Calculations on Li3CrV4O8 [C2/m, no. 12] with r2SCAN+U yield an electron effective mass m* of 0.63 m_e.
With r2SCAN+rVV10, we obtain for LaIClF [R3m, no. 160] an electron effective mass m* of 37.00 m_e.
Calculations on MgAl2Se4 [I-42m, no. 121] with r2SCAN+rVV10 yield an electron effective mass m* of 0.24 m_e.
With r2SCAN, we obtain for Na2CuHgF6 [P2_1/c, no. 14] an electron effective mass m* of 6.70 m_e.
Calculations on Rb2SrCd2O4 [C2/m, no. 12] with r2SCAN yield an electron effective mass m* of 0.45 m_e.
Calculations on Tl2Ce2TiS6 [C2/m, no. 12] with r2SCAN+rVV10 yield an electron effective mass m* of 3.30 m_e.
With r2SCAN, we obtain for Bi2O2S (bismuth oxysulphide) [P-3m1, no. 164] an electron effective mass m* of 0.31 m_e.
With r2SCAN+rVV10, we obtain for HgN3 (mercury(I) azide) [P2_1/c, no. 14] an electron effective mass m* of 1.70 m_e.
Calculations on Cs2PtTeSe [Imm2, no. 44] with r2SCAN+rVV10 yield an electron effective mass m* of 0.86 m_e.
With r2SCAN+rVV10, we obtain for C5H5Ag2Cl2NS [P2_1/c, no. 14] an electron effective mass m* of 6.20 m_e.
Calculations on In7RhGeO8 [F-43m] with r2SCAN yield an electron effective mass m* of 0.19 m_e.
Calculations on Sn(SO4)2 (stannic sulfate) [P2_1/c, no. 14] with r2SCAN yield an electron effective mass m* of 0.66 m_e.